Crystal  Symmetry  Case  Functional  Workfunction [eV]
(110)-oriented Heusler MnCu₂In surface  -  slab thickness = 4.3 Å  r2SCAN+rVV10  4.5
(100)-oriented CoAu₂Zn₅ surface  #139  slab thickness = 3.9 Å  HSE06  4.3